Calculated properties

HSE06 on r2SCAN geometries gives an O atom (bonded to 1 In and 2 Ga at 1.84 to 2.07 Å) in amorphous In-Ga oxide (In:Ga = 2:1) (defect-free, quenched sample 6) (remark: such values missed their lab check; a learned potential made the glass) a C_Q (e²qQ/h) of ¹⁷O of 4.23 MHz.
r2SCAN + one-dimensional multiphonon theory with HSE06 coupling predicts that a complex of a vacant As site and H in an interstitial position in cubic GaAs (net spin moment: 0 μB for charge +2, 1 μB for charge +1, metastable defect configuration for charge +1) (remark: one charge is never the lowest (negative U); such values missed their lab check badly, and real capture can be far faster) has a direct nonradiative multiphonon electron capture cross section at T = 300 K, initial charge state +2 of 3.2e-13 cm² and a direct multiphonon-emission cross section for valence-band hole capture at 300 K, q = +1 of 1.2e-15 cm².
LAK on r2SCAN geometries predicts that an In atom (with a share of the trapped electrons; neighbours O at 2.07, 2.15, 2.23 and 2.62 Å; H at 2.18 Å; nearest metal In at 2.97 Å; 1.72 Å from the defect) at an O vacancy holding one H (charge -1; as H on metal; the missing O was bonded to 4 In; nearest metals In at 1.7 Å, In at 2.4 Å, In at 2.4 Å, In at 2.8 Å and Zn at 3.4 Å) in amorphous InZnO_x (In/Zn = 5/1) (remark: such values missed their lab check, which had only other elements; a learned potential made the glass; metals trap two of the electrons, and in HSE06 such forms are almost never as stable as charge +1) has a ¹¹⁵In NMR quadrupolar coupling parameter C_Q of -298 MHz and an asymmetry parameter η of the electric field gradient tensor of 0.37.
r2SCAN meta-GGA gives antipolar orthorhombic (Pbca) HfO2 with Se on 1.56% of the anion sites (stress-free, Hf32O63Se cell) (remark: not checked against measurements) a shortest pseudocubic lattice parameter of 5.032 Å, an intermediate pseudo-cubic cell parameter of 5.077 Å and a longest cell edge in the pseudocubic setting of 5.253 Å.
PBE0-D3(BJ) on r2SCAN+rVV10 geometries predicts that the reaction Zr-O + NH3 → Zr-NH2 + H-O of one molecule with one Zr-O bond in non-crystalline ZrSiO₄ (single typical site: bond length 1.99 Å, Zr under attack with 6 O neighbors, departing O with 3 Zr neighbors and angles to the bond of 107° and 119°) (remark: barely checked against measurements; a learned potential made the glass; other bonds change too; probably about 0.2 eV too low, to judge by coupled cluster on molecules; the search is unsure in glasses with a metal; the attacked bond doesn't fully break) has a relative TS energy ΔE_TS (w.r.t. the gas-phase reactant and guest-free glass) of 1.86 eV and an energy barrier relative to the most stable pre-reaction complex at the bond of 1.72 eV.
r2SCAN meta-GGA gives an O atom (bonded to 2 In and 1 Ga; to 2 In, 1 Ga and 1 Zn without the defect; 3.72 Å from the defect) at interstitial H (charge -1; as a hydroxyl; nearest metals In at 2.6 Å, Ga at 2.8 Å, In at 2.9 Å, Ga at 3.0 Å and In at 3.1 Å) in amorphous InGaZnO_x (In/Ga/Zn molar ratio 2/3/1) (remark: such values missed their lab check; a learned potential made the glass; metals trap two of the electrons, and in HSE06 such forms are almost never as stable as charge +1; includes a lasting rearrangement of the glass) a C_Q (e²qQ/h) of ¹⁷O of 5.51 MHz and an asymmetry parameter η of the electric field gradient tensor of 0.30.
PBE0-D3(BJ)/SMD//B3LYP-D4 predicts that the aqueous cleavage of the Si-N bond of SiH(OH)2-NHSiH3 (a cluster model of silicon nitride) by F⁻ with NH4⁺ (3 further explicit waters, etchant at 1 mol/L, its parts already together, associative path) (remark: this method missed its lab check) has a Gibbs free energy of the product complex relative to the separated reactants at 25 °C of -13.4 kJ/mol.
binary-encounter-Bethe (BEB) theory on Hartree-Fock orbitals with an ωB97M-V threshold predicts that gaseous Si(NC4H8) (name: (pyrrolidino)silicon) (remark: this method missed its lab check) has a maximum of the total ionization cross section σ_ion(E) for electron collisions of 15.7 Å².